Calculations on Zr3CoNiPtAl3 (P-6) with r2SCAN meta-GGA yield an elastic constant C11 of 244 GPa, an elastic constant C12 of 86.4 GPa, an elastic constant C13 of 130 GPa, an elastic constant C33 of 191 GPa and an elastic constant C44 of 104 GPa.
With r2SCAN meta-GGA, we obtain for Cu2AlF6 (Pnnm) an elastic constant C44 of 26.7 GPa, an elastic constant C55 of 11.2 GPa and an elastic constant C66 of 17.9 GPa.
Calculations on the titanium indium nitride Ti2InN (#166) with r2SCAN meta-GGA yield an elastic constant C11 of 253 GPa, an elastic constant C12 of 51.1 GPa, an elastic constant C13 of 109 GPa, an elastic constant C33 of 258 GPa, an elastic constant C44 of 79.6 GPa and an elastic constant C14 of 23.2 GPa.
Calculations on intermetallic Sc3Mg3Pd2Au (#189) with r2SCAN meta-GGA yield an elastic constant C11 of 96.0 GPa, an elastic constant C12 of 80.8 GPa, an elastic constant C13 of 81.4 GPa, an elastic constant C33 of 93.7 GPa and an elastic constant C44 of 29.4 GPa.
Calculations on C32H36FeN4 (P-1) with r2SCAN+rVV10 yield an elastic constant C44 of 4.4 GPa, an elastic constant C55 of 4.2 GPa, an elastic constant C66 of 13.0 GPa, an elastic constant C14 of -3.1 GPa, an elastic constant C15 of -2.1 GPa and an elastic constant C16 of 6.1 GPa.
With r2SCAN+U, we obtain for SnVO(PO4) (#2) an elastic constant C44 of 42.6 GPa, an elastic constant C55 of 41.3 GPa, an elastic constant C66 of 37.3 GPa, an elastic constant C14 of 7.9 GPa, an elastic constant C15 of -2.3 GPa and an elastic constant C16 of 14.8 GPa.
Calculations on the yttrium iridium boride Y2Ir5B4 (#69) with r2SCAN meta-GGA yield an elastic constant C44 of 94.5 GPa, an elastic constant C55 of 116 GPa and an elastic constant C66 of 116 GPa.
Calculations on TbCo3B2 (P6/mmm) with r2SCAN meta-GGA yield an elastic constant C11 of 404 GPa, an elastic constant C12 of 99.6 GPa, an elastic constant C13 of 132 GPa, an elastic constant C33 of 339 GPa and an elastic constant C44 of 143 GPa.
Calculations on Y6Ge2AsS3 (C2/m) with r2SCAN meta-GGA yield an elastic constant C46 of -8.3 GPa.
With r2SCAN+rVV10, we obtain for C13H18BrNO2 (#2) an elastic constant C24 of -0.9 GPa, an elastic constant C25 of -1.7 GPa, an elastic constant C26 of -1.4 GPa, an elastic constant C34 of -0.6 GPa, an elastic constant C35 of 8.6 GPa and an elastic constant C36 of 2.2 GPa.
With r2SCAN meta-GGA, we obtain for Ca2ScHfO6 (P21/c) an elastic constant C44 of 59.5 GPa, an elastic constant C55 of 49.9 GPa, an elastic constant C66 of 75.1 GPa, an elastic constant C15 of 0.9 GPa, an elastic constant C25 of 3.3 GPa and an elastic constant C35 of -1.3 GPa.
With r2SCAN meta-GGA, we obtain for AgSbO3 (#12) an elastic constant C46 of -1.4 GPa.
With r2SCAN+U, we obtain for Co7(HPO4)4(PO4)2 (#2) an elastic constant C44 of 55.3 GPa, an elastic constant C55 of 45.7 GPa, an elastic constant C66 of 44.7 GPa, an elastic constant C14 of -10.6 GPa, an elastic constant C15 of -5.6 GPa and an elastic constant C16 of 7.2 GPa.
With r2SCAN meta-GGA, we obtain for the calcium yttrium fluoride CaY2F8 (#8) an elastic constant C46 of 2.9 GPa.
Calculations on the tin telluride Sn2Te3 (#2) with r2SCAN+rVV10 yield an elastic constant C44 of 12.7 GPa, an elastic constant C55 of 14.1 GPa, an elastic constant C66 of 4.5 GPa, an elastic constant C14 of 1.6 GPa, an elastic constant C15 of -0.7 GPa and an elastic constant C16 of 1.9 GPa.
Calculations on LaRh (P63/mmc) with r2SCAN meta-GGA yield an elastic constant C11 of 120 GPa, an elastic constant C12 of 71.5 GPa, an elastic constant C13 of 64.5 GPa, an elastic constant C33 of 122 GPa and an elastic constant C44 of 25.5 GPa.
Calculations on intermetallic SrZrCu4Al2 (#187) with r2SCAN meta-GGA yield an elastic constant C11 of 176 GPa, an elastic constant C12 of 55.6 GPa, an elastic constant C13 of 41.9 GPa, an elastic constant C33 of 94.1 GPa and an elastic constant C44 of 31.8 GPa.
Calculations on La2RuIr3As4 (P-4m2) with r2SCAN meta-GGA yield an elastic constant C11 of 243 GPa, an elastic constant C12 of 119 GPa, an elastic constant C13 of 120 GPa, an elastic constant C33 of 253 GPa, an elastic constant C44 of 76.3 GPa and an elastic constant C66 of 73.4 GPa.
With r2SCAN meta-GGA, we obtain for intermetallic Sc4Pd2PtAu (#166) an elastic constant C11 of 184 GPa, an elastic constant C12 of 99.9 GPa, an elastic constant C13 of 97.3 GPa, an elastic constant C33 of 184 GPa, an elastic constant C44 of 40.7 GPa and an elastic constant C14 of -3.2 GPa.
Calculations on ScFeB4 (Pbam) with r2SCAN meta-GGA yield an elastic constant C44 of 186 GPa, an elastic constant C55 of 189 GPa and an elastic constant C66 of 259 GPa.
Calculations on the potassium copper aluminum fluoride KCuAlF6 (#62) with r2SCAN meta-GGA (remark: elastically unstable) yield an elastic constant C44 of 4.0 GPa, an elastic constant C55 of 32.6 GPa and an elastic constant C66 of -4.3 GPa.
Calculations on the calcium tin telluride CaSn2Te3 (#71) with r2SCAN+rVV10 yield an elastic constant C11 of 78.8 GPa, an elastic constant C12 of 6.9 GPa, an elastic constant C13 of 46.9 GPa, an elastic constant C22 of 123 GPa, an elastic constant C23 of 6.9 GPa and an elastic constant C33 of 80.9 GPa.
Calculations on the scandium tungsten oxide ScW4O12 (#12) with r2SCAN+U yield an elastic constant C11 of 305 GPa, an elastic constant C12 of 49.6 GPa, an elastic constant C13 of 128 GPa, an elastic constant C22 of 375 GPa, an elastic constant C23 of 32.7 GPa and an elastic constant C33 of 304 GPa.
With r2SCAN+rVV10, we obtain for C4H14Na2O9S4 (#7) an elastic constant C44 of 14.8 GPa, an elastic constant C55 of 7.3 GPa, an elastic constant C66 of 12.0 GPa, an elastic constant C15 of 3.5 GPa, an elastic constant C25 of 1.0 GPa and an elastic constant C35 of 0.4 GPa.